Computed values

At the harmonic transition-state theory on optB88-vdW//rev-vdW-DF2 level, the reaction MoO2Br2* → MoOBr2* + O* on Mo(321) precovered with 16.2 B per nm² (1.11 nm² cell) (remark: the same calculation in rev-vdW-DF2 missed its lab check on clean surfaces' barriers; the barrier may be too high, as the path starts above the reactants' lowest state; the surface itself rearranges; the layer rearranges into a higher form than its reference, and a lower one may exist; the search may have missed a lower arrangement of the layer; a lower path, on which other bonds change too, may exist; may be too fast, as any rise to the separated fragments isn't counted; further bonds break past the saddle) shows a log10 γ at 300 °C, γ = reaction probability per gas-surface collision of 0.0. According to harmonic transition-state theory on RPBE//rev-vdW-DF2, the conversion of adsorbed (CH3)2NNH2 to adsorbed CH3N(CH2)NH2 plus adsorbed hydrogen on Ru(0001) covered beforehand by 1.3 DMBD per nm² (1.59 nm² cell, dmbd: 2,3-dimethylbutadiene) (remark: any barrier to entering the layer is left out; may be too fast, as any rise to the separated fragments isn't counted) has a log10(s_r) at 300 °C, with s_r the reactive sticking coefficient without blocking by the layer of -10.5.